| formula | symmetry | theory | remark | bulk over shear modulus | longitudinal sound speed [km/s] | transverse sound speed [km/s] | mean sound speed [km/s] | Debye temperature [K] | minimum lattice thermal conductivity [W/(m K)] |
|---|---|---|---|---|---|---|---|---|---|
| orthorhombic Sr$_{4}$Sb$_{2}$S | Cmce | r²SCAN+rVV10 | - | 1.84 | 3.87 | 2.17 | 2.42 | 217 | 0.42 |
| cubic Mg$_{3}$Pt$_{2}$Al | Fd$\bar{3}$m | r2SCAN | metallic, and in good metals electrons carry most of the heat | 2.00 | 4.79 | 2.63 | 2.93 | 338 | 0.84 |